Simulation summary

formula  space group  case  method  remark  result  observed
C56H62Sn2  P-1  -  LDA  -  me* 1.33 m₀  -
C7H9NO2S  P1  -  DD-r2SCANH  -  theoretical band gap 6.95 eV  -
Cd2Ni3Pd3  Pmmm  -  r2SCAN+rVV10  -  total magnetic moment per atom 0.31 μB/atom  -
MnFe5Co2  I4/mmm  -  LDA  doubtful: it includes the strain energy of another functional's geometry  ΔEf 0.07 eV per atom  -
As3Te2S2  C2/m  -  PBEsol  doubtful: a label or description may not fit the structure that was computed  mean distance between the As site and its first-shell neighbors 2.673 angstrom  -
IrCo6Pt5  Cmmm  -  r2SCAN+rVV10  doubtful: it includes the strain energy of another functional's geometry  ΔEf -0.10 eV per atom  -
SnGeSi4C4  Cm  P = 6 GPa  PBEsol  -  DOS near EF (about ±0.2 eV) 0.089 states/eV per atom  -
Al7PAs6  R3m  -  PBEsol  -  ΔEf -0.45 eV per atom  -
AgRbSiBr6  P312  -  rMS-RPBEl  -  ΔEf -0.76 eV per atom  -
WC  P213  -  RPA@r2SCAN  -  ΔEf 0.73 eV per atom  WC (P-6m2): formation enthalpy = -37.7 kJ/mol (298 K)
LaNi2Ge  Cmcm  -  r2SCAN  -  DOS near EF (about ±0.2 eV) 0.723 states/eV per atom  -
B3AlN3As  Pmm2  -  r2SCAN  -  DOS near EF (about ±0.2 eV) 0.083 states/eV per atom  -
CuAg3Zn2Si2S8  P1  +2% uniaxial strain along [010]  B1WC  -  theoretical band gap 2.39 eV  -
Bi2Sn3Sb6  R3m  -  HSE06  -  theoretical band gap 0.00 eV  -
OsLiBr6  R-3m  P = 1 GPa  PBEsol  -  total magnetic moment per atom 0.32 μB/atom  -
AlLi7  P-1  -  HISS  -  bulk modulus K 19 GPa  -